First-principles data

transition-state theory on rev-vdW-DF2//r2SCAN+rVV10 predicts that the reaction O-H* + HfCp(NMe2)3 → O-Hf(C5H5)(NMe2)2* + HNMe2 (HfCp(NMe2)3 = (cyclopentadienyl)tris(dimethylamido)hafnium) at a full inhibitor layer of butylphosphonic acid (bound by BuPO3H2 + OH* → PC4H10O3* + H2O; 3.4 per nm²), less one molecule per cell, on a-SiO$_{2}$ with an OH site density of 4.1 sites/nm² (1.45 nm² supercell, gas pressure 10 Pa) (remark: not checked against measurements; a spectator ligand has slipped on or left its metal; one patch of a glass that a learned potential made; the slab has a lower form; with estimated vibrations) has a log10 of the forward rate constant from the adsorbed state (s⁻¹) at 250 °C of -3.3.

transition-state theory on optB88-vdW//r2SCAN+rVV10 predicts that the reaction [C5H7O2]* + Mo(MeCp)(CO)2(NO) → [C5H7O2]Mo(MeCp)(CO)(NO)* + CO (Mo(MeCp)(CO)2(NO) = dicarbonyl(methylcyclopentadienyl)(nitrosyl)molybdenum) at a full inhibitor layer of acetylacetone (enol) (bound by Hacac + OH* → C5H7O2* + H2O; 3.6 per nm²), less one molecule per cell, on a-Al$_{2}$O$_{3}$ with an OH site density of 7.2 sites/nm² (1.11 nm² supercell, gas pressure 10 Pa) (remark: not checked against measurements; an unconfirmed saddle; one patch of a glass that a learned potential made; the slab has a lower form; with estimated vibrations) has a log10 of the forward rate constant from the adsorbed state (s⁻¹) at 250 °C of -12.5.